Formula & Space group & System & Functional & Remark & Result \\
\hline
ordered Hg$_{0.5}$Cd$_{0.5}$As$_{2}$ & F222 & - & r2SCAN+rVV10 & - & ρ 6.76 g/cm3; energy relative to competing phases 24 meV per atom; crystal binding energy relative to isolated atoms 2.43 eV per atom \\
(101) BaGeB$_{2}$O$_{6}$ surface & I4/m & - & r2SCAN+rVV10 & the crystal distorts in a learned potential & depth of the conduction band minimum below the vacuum level in semilocal DFT 2.37 eV; semi-local DFT ionization potential (IP) 7.24 eV \\
MnGeF8 & C2/m & - & r2SCAN+rVV10 & - & bulk modulus K 38 GPa \\
(100) W$_{2}$As$_{3}$ surface & C2/m & - & RPBE & - & RPBE adsorption energy of H 0.21 eV; RPBE E$_{ad}$(OH) 0.26 eV; E$_{ads}$(H) − E$_{ads}$(OH) (RPBE) -0.05 eV \\
ordered Sb$_{2}$Te$_{0.5}$Se$_{2.5}$ & Cm & - & r2SCAN+rVV10 & - & hydrogenic donor binding energy 0.8 meV; hydrogenic donor radius 147.2 Å; static relative permittivity ε$_{r}$ screening a point charge 62.8 \\
Cu3Ge & P63/mmc & - & r²SCAN & - & atomic volume 12.4 A^3/atom \\
V$_{3}$N$_{2}$ & R$\bar{3}$c & neutral nitrogen vacancy, N-rich regime & r²SCAN & - & ΔE$_{f}$ 2.56 eV \\
BeAl2Si2O8 & I41/acd & - & r²SCAN & - & shear modulus μ 141 GPa; Young modulus 350 GPa \\
(001) Nb$_{4}$C$_{3}$ surface & C2/c & - & r2SCAN+rVV10 & - & surface energy σ 2.35 J/m^2 \\
Mo$_{2}$W$_{2}$Ta & I4/mmm & - & r²SCAN & - & E$_{f}$ -0.12 eV per atom \\
Cu3O2(O2) & P21/c & - & r2SCAN+U+rVV10 & - & atomic volume 9.9 A^3/atom \\
Bi12RuO20 & R3 & gap: HSE06, wavelength: 589, thickness: 500 & r2SCAN with independent particles and HSE06's gap, where absorption reaches 1 per μm & - & E(α = 1 μm⁻¹) 2.37 eV \\
Th2Ge3Te & Ama2 & (010) surface & r²SCAN & on (010), next to Te and Th & ΔE‡_diss from H$_{2}$(g) (r²SCAN) 1.97 eV; transition-state (TS) energy for H$_{2}$ splitting at the r2SCAN level 1.97 eV \\
(010) CaSr$_{2}$O$_{3}$ surface & Fddd & - & r2SCAN+rVV10 & - & surface energy σ 0.78 J/m^2 \\
Al$_{32}$Fe$_{15}$ & P4/mmm & - & r²SCAN & - & E$_{f}$ -0.23 eV per atom \\
ZnCdCa$_{3}$As$_{2}$Se$_{2}$ & R3m & - & HSE & - & computed direct gap E$_{g}$^dir 1.54 eV \\
Zr$_{3}$C$_{2}$ & R$\bar{3}$m & - & r2SCAN+rVV10 & - & atomic volume 15.8 A^3/atom \\
Sn$_{5}$Ba$_{6}$O$_{16}$ & I4/mmm & - & HSE & - & computed E$_{g}$ 2.79 eV \\
TaRbTeO$_{6}$ & P$\bar{3}$1c & - & r²SCAN & - & computed E$_{g}$ 2.95 eV \\
MnBa$_{35}$O$_{36}$ & P3m1 & - & r2SCAN0 & the magnetic order is undecided & net magnetization 0.07 Bohr magnetons per atom \\
La$_{27}$CsAs$_{26}$ & Pm$\bar{3}$m & - & r2SCAN+rVV10 & - & computed E$_{g}$ 0.00 eV \\
Sn$_{2}$Al$_{2}$CuAs$_{5}$ & C2 & - & r2SCANh & - & net magnetization 0.00 Bohr magnetons per atom \\
(011) Ga$_{3}$Ni$_{4}$Y$_{2}$ surface & Cmce & non-spin-polarized & r²SCAN & - & WF 3.73 eV \\
Fe5CoGa2 & P4/mmm & - & r²SCAN & - & shear modulus μ 70 GPa; Young modulus 184 GPa \\